RbNaLiP [R3m, #160]
functional: r2SCAN
calculated band gap: 0.37 eV

Ti<sub>3</sub>Mn [Immm, #71], pressurized to 4.5 GPa
functional: r2SCAN
electronic density of states near the Fermi level (within about 0.2 eV): 0.720 states/eV per atom
Fermi velocity averaged over the Fermi surface: 3.119 10⁵ m/s